Simulation summary

When Pd6As (space group P4/mmm) is calculated with r2SCAN, at 300 K with vibrations, the r2SCAN volume at 300 K including vibrational effects is 15.80 Å³/atom.